Simulation summary

Formula, Symmetry, System, Theory, Remark, Result, measured
Ce₂S₂Te, I4/mmm, -, DFT-PBEsol, -, density 5.921 g/cm³; mean distance to the nearest neighbour 2.890 Å; lattice constant a 4.421 Å; lattice constant c 13.54 Å; mean distance from the Ce site to its 4 nearest neighbours 2.708 Å, -
Ca2Cu3PdGe2P2, C2, -, DFT-r2SCAN, -, density 5.828 g/cm³; mean distance to the nearest neighbour 2.523 Å; lattice constant a 5.740 Å; lattice constant b 10.09 Å; lattice constant c 5.751 Å; β of the conventional cell 90.45 °, -
AsO₈Sc₂V, Amm2, -, DFT-r2SCAN, -, density 3.667 g/cm³; mean distance to the nearest neighbour 1.757 Å; lattice constant a 6.622 Å; lattice constant b 5.629 Å; lattice constant c 8.353 Å; mean distance from the As site to its 4 nearest neighbours 1.699 Å, -
HgGeTe, C2/m, -, DFT-PBEsol, -, density 7.708 g/cm³; mean distance to the nearest neighbour 2.834 Å; lattice constant b 4.077 Å; lattice constant c 4.306 Å; β of the conventional cell 90.08 °; mean distance from the Te site to its 5 nearest neighbours 2.932 Å, -
LaPd₂Sb, Fm3̄m, -, DFT-r2SCAN, -, density 9.200 g/cm³; mean distance to the nearest neighbour 3.028 Å; lattice constant a 6.992 Å; mean distance from the La site to its 8 nearest neighbours 3.028 Å, -
Co₄MnPt, Cmmm, -, DFT-r2SCAN, -, density 11.09 g/cm³; mean distance to the nearest neighbour 2.470 Å; lattice constant a 3.653 Å; lattice constant b 10.94 Å; lattice constant c 3.643 Å; mean distance from the Co site to its 12 nearest neighbours 2.554 Å, -
BMg₂Pd₆, Fm3̄m, -, DFT-r2SCAN, -, density 8.854 g/cm³; mean distance to the nearest neighbour 2.241 Å; lattice constant a 8.060 Å; mean distance from the Mg site to its 12 nearest neighbours 2.850 Å, -
In4Sb, P-3m1, -, DFT-PBEsol, -, density 7.521 g/cm³; mean distance to the nearest neighbour 3.275 Å; lattice constant a 3.275 Å; lattice constant c 13.81 Å; mean distance from the Sb site to its 12 nearest neighbours 3.308 Å, -
Ge₂Ru₅Si₃, P2/m, -, DFT-PBEsol, -, density 9.518 g/cm³; mean distance to the nearest neighbour 2.523 Å; lattice constant a 6.594 Å; lattice constant b 2.946 Å; lattice constant c 6.599 Å; β of the conventional cell 90.19 °, -
B2 RuGa, Pm-3m, -0.75% biaxial strain in the (001) plane, DFT-r2SCAN, -, density 10.58 g/cm³; mean distance to the nearest neighbour 2.592 Å; shortest distance from Ga to its first shell of neighbours 2.592 Å; longest distance from Ga to its first shell of neighbours 2.592 Å; strain normal to the (001) plane 0.816 %, -
RuIrCu2Al2, Fmm2, -, DFT-r2SCAN, -, density 9.741 g/cm³; mean distance to the nearest neighbour 2.416 Å; lattice constant a 4.655 Å; lattice constant b 9.162 Å; lattice constant c 7.584 Å; mean distance from the Ir site to its 13 nearest neighbours 2.755 Å, -
C₁₀H₁₂As₂O₄, P1̄, -, HSE06+D3, -, density 1.829 g/cm³; mean distance to the nearest neighbour 1.234 Å; lattice constant a 5.745 Å; lattice constant b 6.719 Å; lattice constant c 8.584 Å; mean distance from the As site to its 2 nearest neighbours 1.513 Å, -
Al₆Rh₅Ru, Cmmm, -, DFT-r2SCAN, -, density 8.168 g/cm³; mean distance to the nearest neighbour 2.565 Å; lattice constant a 4.207 Å; lattice constant b 12.62 Å; lattice constant c 5.953 Å; mean distance from the Ru site to its 14 nearest neighbours 2.742 Å, -
Co₃Cr, Pm3̄m, -, DFT-r2SCAN, -, density 9.332 g/cm³; mean distance to the nearest neighbour 2.433 Å; lattice constant a 3.440 Å; mean distance from the Co site to its 12 nearest neighbours 2.433 Å, -
WTa3S8, P-6m2, -, r2SCAN+rVV10, -, density 7.053 g/cm³; mean distance to the nearest neighbour 2.454 Å; lattice constant a 3.288 Å; lattice constant c 24.72 Å; mean distance from the S site to its 3 nearest neighbours 2.455 Å, -
CdO₇Si₂Ti, C2, -, DFT-r2SCAN, -, density 4.336 g/cm³; mean distance to the nearest neighbour 1.703 Å; lattice constant a 6.719 Å; lattice constant b 8.273 Å; lattice constant c 4.629 Å; β of the conventional cell 102.1 °, -
SiH4, I-43m, -1.6% biaxial strain in the (111) plane, HSE06+D3, -, density 0.780 g/cm³; mean distance to the nearest neighbour 1.480 Å; shortest distance from H to its first shell of neighbours 1.480 Å; longest distance from H to its first shell of neighbours 1.480 Å, -
Al₃Co₃W₂, P4mm, -, DFT-r2SCAN, -, density 9.974 g/cm³; mean distance to the nearest neighbour 2.505 Å; lattice constant a 3.750 Å; lattice constant c 7.405 Å; mean distance from the W site to its 12 nearest neighbours 2.651 Å, -
Pb7SnSe8, Fm-3m, -, DFT-r2SCAN, -, density 7.816 g/cm³; mean distance to the nearest neighbour 3.068 Å; lattice constant a 12.32 Å; mean distance from the Se site to its 6 nearest neighbours 3.080 Å, -
AgGa₆Sn, Amm2, -, DFT-PBEsol, -, density 7.139 g/cm³; mean distance to the nearest neighbour 2.871 Å; lattice constant a 8.052 Å; lattice constant b 6.077 Å; lattice constant c 18.39 Å, -
Fe₂Mn₂Ni₃, Imm2, -, DFT-PBEsol, doubtful, density 9.132 g/cm³; mean distance to the nearest neighbour 2.395 Å; lattice constant a 2.430 Å; lattice constant b 3.485 Å; lattice constant c 17.07 Å; mean distance from the Ni site to its 14 nearest neighbours 2.598 Å, -
CrFePt₂, C2/m, -, DFT-PBEsol, -, density 15.72 g/cm³; mean distance to the nearest neighbour 2.571 Å; lattice constant a 8.530 Å; lattice constant b 10.62 Å; lattice constant c 6.269 Å; β of the conventional cell 132.2 °, -
HgPb₂S₄Zn, R3m, -, DFT-HSE06, -, density 5.897 g/cm³; mean distance to the nearest neighbour 2.592 Å; lattice constant a 4.087 Å; lattice constant c 47.22 Å; mean distance from the Pb site to its 4 nearest neighbours 2.864 Å, -
BaLi₂Se₄Si, I4̄2m, -, DFT-HSE06, -, density 4.093 g/cm³; mean distance to the nearest neighbour 2.494 Å; lattice constant a 6.922 Å; lattice constant c 8.387 Å; mean distance from the Li site to its 4 nearest neighbours 2.636 Å, "density 4.16 g/cm³ (tetragonal, calculated from X-ray cell), a = 6.921, c = 8.253 Å (tetragonal)"